First-principles data

With r2SCAN, we obtain for Cu$_{2}$HfMg$_{2}$O$_{8}$Si [C2/m] (remark: doubtful: the cell and its end members may not have kept one structure) an enthalpy of mixing ΔH$_{mix}$ from the Imma end members MgCuHfO$_{4}$ and MgCuSiO$_{4}$ of 39.36 meV atom⁻¹.